DFT results

| Formula | Symmetry | System | Functional | Remark | Nearest-neighbour C–O distance, charge state +1 [angstrom] | Magnitude of the C displacement from its lattice site for defect charge +1 [angstrom] | Nearest-neighbour C–Zr distance, charge state -2 [angstrom] | Magnitude of the C displacement from its lattice site for defect charge -2 [angstrom] |
|---|---|---|---|---|---|---|---|---|
| HfZrO4 | P21 | C on O's site, an ordered alloy, on the 2a site with 2 Zr + 2 Hf + 4 O neighbours at a mean 2.38 Å | HSE06 | this charge state isn't settled | 1.42 | 0.45 | 2.06 | 0.04 |